Calculations on a surface Ti atom (bonded to 6 Si, and to 2 F of the adsorbate; level with the adsorbate-free surface's top heavy atom) beside intact adsorbed MoF6 on clean C54 TiSi2(001) surface (adsorbed at an areal density of 0.64/nm²) with PBEsol ΔSCF on r²SCAN+rVV10 geometries (remark: its lab check passed, but had no case like this; the thin slab distorts; the surface is metastable, as it has a lower form; partly dissociated, with a bond stretched by over 18%; at best metastable, as a reacted form is lower; a bond of the surface opens) yield a Ti 2p3/2 chemical shift referenced to the substrate's own Ti 2p3/2 line of 0.96 eV.
With PBEsol ΔSCF on r²SCAN+rVV10 geometries, we obtain for a surface Ti atom (bonded to 3 O, and to 2 F of the adsorbate; 1.0 Å above the adsorbate-free surface's top heavy atom) beside reacted XeF2 (split into Xe (with no bond to the surface) and 2 × F (on Ti)) on (111) surface of TiN with a full oxygen overlayer where the next nitrogen layer would lie and hydrogen on every third oxygen atom (adsorbed at an areal density of 1.08/nm²) (remark: its lab check passed, but had no case like this; an idealized termination; other products may be lower) a Ti 2p3/2 chemical shift referenced to the substrate's own Ti 2p3/2 line of 1.56 eV.